DFT results

Crystal	Symmetry	System	Method	Result
L12 Fe$_{3}$Ge	-	Pd$_{Ge}$, 1 out of 8	GGA-PBEsol	average DOS within approximately ±0.4 eV of the Fermi level 0.792 states/eV per atom; spin polarization around the Fermi energy -37.85 %; max. atomic spin moment m$_{s}$ 2.280 μB
L21 ScPd$_{2}$In	-	Ni$_{Pd}$, 1 out of 16	optB88-vdW	average DOS within approximately ±0.4 eV of the Fermi level 0.552 states/eV per atom
tantalum boride Ta$_{3}$B$_{2}$	P4/mbm, #127	Sc$_{Ta}$ (12-fold site), 1 out of 18	BLYP	average DOS within approximately ±0.4 eV of the Fermi level 0.355 states/eV per atom
Mo$_{5}$Ru$_{8}$Co intermetallic	Cm, #8	-	GAM	average DOS within approximately ±0.4 eV of the Fermi level 1.062 states/eV per atom
hafnium iron silicide Hf$_{2}$FeSi$_{2}$	C2/m, #12	V$_{Hf}^{×}$ (10-fold site), supercell size: 30 atoms	vdW-DF-cx	average DOS within approximately ±0.4 eV of the Fermi level 0.619 states/eV per atom
ordered LaRh$_{2}$Ge$_{1.5}$Si$_{0.5}$	P$\bar{4}$m2, #115	Ag$_{Rh}$ (site 1 of 3), 1 out of 16	HSE12s	average DOS within approximately ±0.4 eV of the Fermi level 0.496 states/eV per atom
Sc$_{4}$Rh$_{2}$CuZn intermetallic	R$\bar{3}$m, #166	V$_{Zn}^{×}$, supercell size: 32 atoms	HSE	average DOS within approximately ±0.4 eV of the Fermi level 0.530 states/eV per atom
MoSi2-type Ti$_{2}$Pd	-	As$_{Ti}$, 1 out of 18	HSEsol	average DOS within approximately ±0.4 eV of the Fermi level 0.521 states/eV per atom
lanthanum aluminum silicide LaAl$_{2}$Si$_{2}$	P$\bar{3}$m1, #164	-	DFT-LDA	average DOS within approximately ±0.4 eV of the Fermi level 0.332 states/eV per atom
Ta2WMn	Fm-3m	-	GGA-PBEsol	average DOS within approximately ±0.4 eV of the Fermi level 0.633 states/eV per atom; G$_{H}$ 106.7 GPa; modulus of elasticity (Hill average) 280.9 GPa; single-crystal elastic constant C11 436.8 GPa; single-crystal elastic constant C12 163.2 GPa; single-crystal elastic constant C44 90.29 GPa
TiCu4ZnAl2	P4/mmm	-	HSE	average DOS within approximately ±0.4 eV of the Fermi level 0.306 states/eV per atom
strontium scandium antimonide SrScSb	P4/nmm, #129	Sr$_{i}^{×}$, supercell size: 24 atoms	r²SCAN	average DOS within approximately ±0.4 eV of the Fermi level 0.933 states/eV per atom